DFT results

MoWSe4, 2D sheet, strained +1.5% along both in-plane axes
functional: LDA
electron affinity: 4.06 eV

Sb6SSe4Te4, 2D sheet
functional: WC
remark: doubtful
electron affinity: 4.76 eV